Computed values

Compound & System & Theory & Remark & Isotropic HFCC of ⁶⁷Zn [MHz] & Smallest-magnitude principal value of the ⁶⁷Zn hyperfine tensor [MHz] & Principal value of A(⁶⁷Zn) with the second-largest magnitude [MHz] & Largest-magnitude ⁶⁷Zn A-tensor principal component [MHz] \\
\hline
amorphous indium gallium zinc oxide with an atomic ratio of In:Ga:Zn = 1:3:2 & Zn atom (neighbours O at 1.90, 1.95 and 2.09 Å; nearest metal Zn at 2.82 Å; 1.38 Å from the defect) at an O vacancy with one H 3.6 Å away (charge 0; as H on metal; the missing O was bonded to 1 Ga and 3 Zn; the metals nearest to the vacant site are Zn at 1.4 Å, Ga at 1.8 Å, Ga at 3.2 Å, Zn at 3.4 Å and Ga at 3.6 Å) & HSE06 on r²SCAN geometries & not checked against measurements; a learned potential made the glass; the isotropic part lacks core polarization; this form is never the stable one in HSE06 & 149 & 141 & 143 & 163 \\